Calculated properties

With HSE06, we obtain for a neutral Sb interstitial in InGaAl3Sb5 (space group Imm2) (50-atom cell, from the pure elements) (remark: doubtful: it includes the strain energy of another functional's geometry) a defect formation energy of 3.68 eV.